Simulation summary

At the transition-state theory on HSE06-D3(BJ)//r2SCAN+rVV10 level, the reaction [C2H4S2]H* + Hf(NMe2)4 → [C2H4S2]Hf(NMe2)3* + HNMe2 (Hf(NMe2)4 = tetrakis(dimethylamido)hafnium) at a full inhibitor layer of 1,2-ethanedithiol (bound by ethanedithiol + OH* → C2H5S2* + H2O; 3.3 per nm²) on amorphous HfO2 with 6.7 OH per nm² (1.19 nm² cell, gas at 10 Pa) (remark: not checked against measurements; one patch of a glass that a learned potential made; with estimated vibrations) shows a log10 of the net rate per site in s⁻¹, ignoring competing reactions (150 °C) of 3.1, a log10 of the net rate per site in s⁻¹, ignoring competing reactions (250 °C) of 1.9 and a log10 of the net rate per site in s⁻¹, ignoring competing reactions (350 °C) of 1.0.
According to transition-state theory on HSE06-D3(BJ)//r2SCAN+rVV10, the reaction O-H* + NiCp2 → O-Ni(C5H5)* + CpH (NiCp2 = bis(cyclopentadienyl)nickel) at a full inhibitor layer of (dimethylamino)trimethylsilane (bound by SiMe3(NMe2) + H* → SiC3H9* + C2H7N; 2.8 per nm²), less one molecule per cell, on OH-terminated amorphous SiO2 (4.1 OH nm⁻²) (1.45 nm² supercell, gas pressure 10 Pa) (remark: not checked against measurements; one patch of a glass that a learned potential made; the slab has a lower form; with estimated vibrations) has a log10 of the net rate per site in s⁻¹, ignoring competing reactions (150 °C) of -8.3, a log10 of the net rate per site in s⁻¹, ignoring competing reactions (250 °C) of -6.8 and a log10 of the net rate per site in s⁻¹, ignoring competing reactions (350 °C) of -5.8.